monoclinic In₂Ti₂O₇ (C2/m) by Boltzmann equation in r2SCAN → off-diagonal fraction κOD/κL at 300 K (BTE, r2SCAN) 6.46 %, ratio of κL in the most conductive direction to that in the least conductive at 300 K (Boltzmann transport, r²SCAN) 1.11, lowest directional κL at 300 K (r2SCAN, phonon BTE) 5.87 W/(m·K), mean relative phonon linewidth at 300 K (BTE, r2SCAN) 3.18 %, r2SCAN direction-averaged lattice thermal conductivity κL at 300 K 6.17 W/(m·K)